[LDA] rutile TiO2 with 1 Ti replaced by Ge in a supercell of 8 formula units, (101) film clamped to the lattice of RuO2, space group P-1, the ideal rutile cell's axes (remark: not checked against measurements): lattice parameter a = 4.566 angstrom, b-axis lattice constant = 4.430 angstrom, c-axis lattice constant = 2.925 angstrom, V_cell/Z = 29.58 Å3, maximum deviation of the cell angles from 90° = 0.6 °
[r²SCAN+rVV10] hexagonal Al0.67Sc0.33N (layered, basal planes fixed flat) with 18.8% Zn cation-site occupancy and a compensating N-site vacancy fraction of 6.25%, stress-free, one quasi-random Al23Sc16Zn9N45 cell (remark: not checked against measurements): lattice parameter a = 3.481 angstrom, c-axis lattice parameter = 4.297 angstrom
[LDA] planar-constrained hexagonal h-GaN with 41.7% of the cations replaced by Sc, clamped to the wurtzite phase's (0001) plane at -1% biaxial strain, one quasi-random Ga28Sc20N48 cell (remark: not checked against measurements): lattice parameter a = 3.270 angstrom, c-axis lattice parameter = 4.771 angstrom
[r2SCAN] rock salt Al0.67Sc0.33N with compensating vacancies on 4.17% of the cation sites and compensating vacancies on 4.17% of the N sites, stress-free, one quasi-random Al30Sc16N46 cell: lattice parameter a = 4.232 angstrom
[LDA] HfO2:(Sc,Nb) in the polar Pca2₁ phase, on 3.12% and 3.12% of cation sites respectively, stress-free, one quasi-random Hf30ScNbO64 cell (remark: not checked against measurements): lattice parameter a = 5.178 angstrom, b lattice parameter = 4.971 angstrom, c-axis lattice parameter = 4.993 angstrom
[r2SCAN] GaP (F-43m): lattice parameter a = 5.452 angstrom; vs observed: a = 5.451 Å (cubic, 300 K)
[r²SCAN+rVV10] polar orthorhombic HfO2 whose cation sites are 3.12% La and 3.12% Sc, with 1.56% of the O sites vacant to compensate, stress-free, one quasi-random Hf30LaScO63 cell (remark: not checked against measurements): lattice parameter a = 5.241 angstrom, b lattice parameter = 5.024 angstrom, c-axis lattice parameter = 5.067 angstrom
[r2SCAN] w-ZnO:Be with Be at 41.7% of cation sites, stress-free, one quasi-random Zn28Be20O48 cell (remark: not checked against measurements): lattice parameter a = 3.006 angstrom, c-axis lattice parameter = 4.870 angstrom
[r²SCAN+rVV10] polar o-HfO2 with 6.25% of the cations replaced by Er and 1.56% of the O sites left vacant as compensation, (111) film at 0% biaxial strain, one quasi-random Hf30Er2O63 cell (remark: not checked against measurements): lattice parameter a = 5.239 angstrom, b lattice parameter = 5.033 angstrom, c-axis lattice parameter = 5.077 angstrom
[LDA] w-Ga0.75Sc0.25N:B with B at 12.5% of cation sites, stress-free, one quasi-random Ga30Sc12B6N48 cell (remark: not checked against measurements): lattice parameter a = 3.203 angstrom, c-axis lattice parameter = 4.971 angstrom
[PBEsol] Al (Fm-3m): lattice parameter a = 4.016 angstrom; vs observed: a = 4.05 Å (fcc, 298 K, X-ray diffraction)
[LDA] zb-AlN:Sr,Sn with Sr on 4.17% and Sn on 4.17% of cation sites, stress-free, one quasi-random Al44Sr2Sn2N48 cell (remark: not checked against measurements): lattice parameter a = 4.410 angstrom
[LDA] In-substituted AlN in the rocksalt structure (In cation-site fraction 16.7%), stress-free, one quasi-random Al40In8N48 cell (remark: not checked against measurements): lattice parameter a = 4.137 angstrom
[r2SCAN] wz-AlN:Li,Si with 8.33% Li and 16.7% Si as percentages of all cation sites, stress-free, one quasi-random Al36Si8Li4N48 cell (remark: not checked against measurements): lattice parameter a = 3.087 angstrom, c-axis lattice parameter = 4.955 angstrom
[r²SCAN+rVV10] HfO2:(La,Ta) in the polar Pca2₁ phase, on 6.25% and 6.25% of cation sites respectively, (001) film at -2% biaxial strain, one quasi-random Hf28La2Ta2O64 cell (remark: not checked against measurements): lattice parameter a = 5.150 angstrom, b lattice parameter = 4.957 angstrom, c-axis lattice parameter = 5.152 angstrom
[LDA] w-Al0.75Sc0.25N:La with La at 16.7% of cation sites, (0001) film at -1% biaxial strain, one quasi-random Al28Sc12La8N48 cell (remark: not checked against measurements): lattice parameter a = 3.307 angstrom, c-axis lattice parameter = 5.195 angstrom
[PBEsol] polar orthorhombic (Pca21) Hf0.5Zr0.5O2 with Sn on 6.25% of the cation sites, (001) film at -2% biaxial strain, one quasi-random Hf15Zr15Sn2O64 cell (remark: not checked against measurements): lattice parameter a = 5.143 angstrom, b lattice parameter = 4.932 angstrom, c-axis lattice parameter = 5.127 angstrom
[r²SCAN+rVV10] TiO2 (rutile), stress-free, space group P42/mnm, the ideal rutile cell's axes a ≤ b: lattice parameter a = 4.584 angstrom, b-axis lattice constant = 4.584 angstrom, c-axis lattice constant = 2.951 angstrom, V_cell/Z = 31.00 Å3
[r2SCAN] polar orthorhombic Hf0.5Zr0.5O2 whose cation sites are 6.25% Al and 6.25% Gd, with 3.12% of the O sites vacant to compensate, stress-free, one quasi-random Hf14Zr14Al2Gd2O62 cell (remark: not checked against measurements): lattice parameter a = 5.253 angstrom, b lattice parameter = 5.066 angstrom, c-axis lattice parameter = 5.082 angstrom
[r²SCAN+rVV10] w-Al0.67Sc0.33N:(Ti,C) with Ti substituting 4.17% of cations and C substituting 4.17% of anions, stress-free, one quasi-random Al30Sc16Ti2C2N46 cell (remark: not checked against measurements): lattice parameter a = 3.284 angstrom, c-axis lattice parameter = 4.965 angstrom
[LDA] rock salt GaN with Y on 25% of the cation sites, stress-free, one quasi-random Ga36Y12N48 cell (remark: not checked against measurements): lattice parameter a = 4.420 angstrom
[LDA] wurtzite GaN with Ca on 8.33% of the cation sites and Ti on 8.33% of the cation sites, stress-free, one quasi-random Ga40Ca4Ti4N48 cell (remark: not checked against measurements): lattice parameter a = 3.212 angstrom, c-axis lattice parameter = 5.162 angstrom
[RPBE] theta-CuGa2: lattice parameter a = 2.8938 angstrom, c-axis lattice parameter = 5.9133 angstrom; vs observed: a = 2.83, c = 5.84 Å (tetragonal, cell with 3 atoms)
[PBEsol] zb-AlN:Si with Si on 6.25% of cation sites and compensating cation vacancies on 2.08%, stress-free, one quasi-random Al44Si3N48 cell (remark: not checked against measurements): lattice parameter a = 4.365 angstrom
[r2SCAN] ZrSi2-type LuGe2, axes c < a < b: lattice parameter a = 3.948 angstrom, b lattice parameter = 15.801 angstrom, c-axis lattice parameter = 3.840 angstrom
[PBEsol] planar-constrained hexagonal h-Ga0.75Sc0.25N with 2.08% of the cations replaced by Lu, stress-free, one quasi-random Ga35Sc12LuN48 cell (remark: not checked against measurements): lattice parameter a = 3.430 angstrom, c-axis lattice parameter = 4.568 angstrom
[LDA] Ruddlesden-Popper phase Ba3Ti2O7, (001) film at -2% biaxial strain, space group I4/mmm, the ideal Ruddlesden-Popper cell's axes a ≤ b (remark: not checked against measurements): lattice parameter a = 3.868 angstrom, b-axis lattice constant = 3.868 angstrom, c-axis lattice constant = 21.274 angstrom, V_cell/Z = 159.16 Å3, average bond angle at the anions bridging octahedra = 179.5 °
[r²SCAN+rVV10] perovskite SrTiO3, (001) film clamped to the lattice of SrMoO3, space group Ima2, pseudocubic axes a ≤ b (remark: not checked against measurements): lattice parameter a = 3.961 angstrom, b-axis lattice constant = 3.961 angstrom, c-axis lattice constant = 3.852 angstrom, V_cell/Z = 60.43 Å3, average bond angle at the anions bridging octahedra = 170.2 °
[LDA] 25 cation% Sc-doped layered hexagonal AlN (buckling suppressed, dopants filling complete columns parallel to c), stress-free, Al36Sc12N48 cell: lattice parameter a = 3.365 angstrom, c-axis lattice parameter = 4.236 angstrom
[PBEsol] CdTe (F-43m): lattice parameter a = 6.489 angstrom; vs observed: a = 6.482 Å (zincblende, 298 K)
[PBEsol] rutile-structured TiO2 with Al-for-Ti and F-for-O substitutions (1 and 1, respectively, per 8-f.u. supercell), lowest arrangement found, (110) film clamped to the lattice of MoO2, space group P1, the ideal rutile cell's axes a ≤ b (remark: not checked against measurements): lattice parameter a = 4.741 angstrom, b-axis lattice constant = 4.746 angstrom, c-axis lattice constant = 2.773 angstrom, V_cell/Z = 31.19 Å3, maximum deviation of the cell angles from 90° = 1.5 °
[r2SCAN] random wurtzite Al0.833Sc0.167N alloy: lattice parameter a = 3.183 angstrom, lattice constant c = 5.007 Å, mean Al-N bond distance = 1.902 angstrom, mean N-Sc bond distance = 2.065 angstrom